DFT results

Fe3PtMn4 (space group Pmmm)
functional: PET-OMat-S (machine-learned potential)
lowest q = 0 optical phonon frequency ν_opt (minus sign if imaginary): 81.42 cm⁻¹

CTe2 (space group Cmce), at 6 GPa
functional: vdW-DF-C09
lowest q = 0 optical phonon frequency ν_opt (minus sign if imaginary): -183.0 cm⁻¹

Au5In2Sn (space group I4/mmm)
functional: PET-OMat-S (machine-learned potential)
lowest q = 0 optical phonon frequency ν_opt (minus sign if imaginary): 16.00 cm⁻¹

Mn2GeI6 (space group P-31m, No. 162)
functional: r²SCAN+rVV10
lowest q = 0 optical phonon frequency ν_opt (minus sign if imaginary): 52.01 cm⁻¹

TaRh (space group P4/nmm, No. 129)
functional: PET-OMat-S (machine-learned potential)
lowest q = 0 optical phonon frequency ν_opt (minus sign if imaginary): 109.7 cm⁻¹

MoCoGaC (space group P-3m1, No. 164)
functional: PBEsol
lowest q = 0 optical phonon frequency ν_opt (minus sign if imaginary): 73.93 cm⁻¹

Lu2GeSe (space group R-3m, No. 166)
functional: HSE06
lowest q = 0 optical phonon frequency ν_opt (minus sign if imaginary): 91.82 cm⁻¹

Fe5Ga (space group P4/mmm, No. 123)
functional: PET-OMat-S (machine-learned potential)
lowest q = 0 optical phonon frequency ν_opt (minus sign if imaginary): 130.5 cm⁻¹

W2MoCo3 (space group Pmm2, No. 25)
functional: PET-OMat-S (machine-learned potential)
lowest q = 0 optical phonon frequency ν_opt (minus sign if imaginary): 61.02 cm⁻¹

Au3Cu2 (space group R-3m)
functional: EAM (force field)
lowest q = 0 optical phonon frequency ν_opt (minus sign if imaginary): 37.11 cm⁻¹

WCu3Al2 (space group P6_3/mmc, No. 194)
functional: SevenNet-0 (machine-learned potential)
lowest q = 0 optical phonon frequency ν_opt (minus sign if imaginary): 31.84 cm⁻¹

Si2HCl5 (space group P2_1/c, No. 14), at 1 GPa
functional: rVV10
lowest q = 0 optical phonon frequency ν_opt (minus sign if imaginary): 19.72 cm⁻¹

Cs2Rb2Cu2PAs (space group Pm, No. 6)
functional: PET-OMat-S (machine-learned potential)
lowest q = 0 optical phonon frequency ν_opt (minus sign if imaginary): 27.46 cm⁻¹

Y2HfScZn12 (space group P-6m2, No. 187)
functional: MACE-MPA-0 (machine-learned potential)
lowest q = 0 optical phonon frequency ν_opt (minus sign if imaginary): 37.89 cm⁻¹

HfSeHBr (space group R3m)
functional: vdW-DF2
lowest q = 0 optical phonon frequency ν_opt (minus sign if imaginary): 100.8 cm⁻¹

KIn3As2Se2 (space group P-4m2, No. 115)
functional: PET-MAD-S 1.6 (machine-learned potential)
lowest q = 0 optical phonon frequency ν_opt (minus sign if imaginary): 26.66 cm⁻¹

Mo3Al4 (space group I4/mmm, No. 139)
functional: PET-OMAD-S (machine-learned potential)
lowest q = 0 optical phonon frequency ν_opt (minus sign if imaginary): 118.4 cm⁻¹

Ag2ClI (space group P3m1)
functional: PBEsol
lowest q = 0 optical phonon frequency ν_opt (minus sign if imaginary): 17.15 cm⁻¹

Mn2Co3Au3 (space group Pmmm, No. 47)
functional: r2SCAN
lowest q = 0 optical phonon frequency ν_opt (minus sign if imaginary): 67.68 cm⁻¹

C3H5N3O4 (space group Cc)
functional: rVV10
lowest q = 0 optical phonon frequency ν_opt (minus sign if imaginary): 55.47 cm⁻¹

Nb3CrAl2C2 (space group P3m1)
functional: SevenNet-0 (machine-learned potential)
lowest q = 0 optical phonon frequency ν_opt (minus sign if imaginary): 57.69 cm⁻¹

TaPt4Ni4 (space group I4/mmm, No. 139)
functional: PET-OMat-S (machine-learned potential)
lowest q = 0 optical phonon frequency ν_opt (minus sign if imaginary): 67.93 cm⁻¹

Cd4SnSiO8 (space group P2/m)
functional: SevenNet-l3i5+D3(BJ) (machine-learned potential)
lowest q = 0 optical phonon frequency ν_opt (minus sign if imaginary): -139.2 cm⁻¹

SnMoS2Te2 (space group P-6m2, No. 187)
functional: LDA
lowest q = 0 optical phonon frequency ν_opt (minus sign if imaginary): 38.00 cm⁻¹

SrPd3Ge (space group Imma, No. 74)
functional: PET-OMat-S (machine-learned potential)
lowest q = 0 optical phonon frequency ν_opt (minus sign if imaginary): 51.43 cm⁻¹

cubic perovskite BaSiO3 (space group Pm-3m)
functional: GAM
lowest q = 0 optical phonon frequency ν_opt (minus sign if imaginary): -328.1 cm⁻¹
birefringence n∥ − n⊥ relative to the optic axis: 0.000

ordered Si0.5Sn0.5 (space group P6_3mc, No. 186)
functional: WC
lowest q = 0 optical phonon frequency ν_opt (minus sign if imaginary): 43.26 cm⁻¹

C2As2F12N2Te4 (space group P21/c), at 8 GPa
functional: r²SCAN+D3(BJ)
lowest q = 0 optical phonon frequency ν_opt (minus sign if imaginary): 24.28 cm⁻¹

uranium monoantimonide (space group P6_3/mmc, No. 194), B4-type starting model
functional: r2SCAN
remark: doubtful
lowest q = 0 optical phonon frequency ν_opt (minus sign if imaginary): 43.09 cm⁻¹

CrCoAl (space group I4mm, No. 107)
functional: MACE-MPA-0 (machine-learned potential)
remark: doubtful: it relaxed to a cell whose proportions differ from the given one's by over 8%
lowest q = 0 optical phonon frequency ν_opt (minus sign if imaginary): 196.3 cm⁻¹

Mo2IrCu2Pt3 (space group Pmm2, No. 25)
functional: PBEsol
lowest q = 0 optical phonon frequency ν_opt (minus sign if imaginary): 54.77 cm⁻¹

Mg3GaSn4 (space group Pmmm)
functional: PBEsol
lowest q = 0 optical phonon frequency ν_opt (minus sign if imaginary): 40.03 cm⁻¹